Computed values

Within HSE06, the (100) surface of CdSnZn2Te4 [C2/m] (20.5 Å film) is found to have a work function φ of 4.55 eV.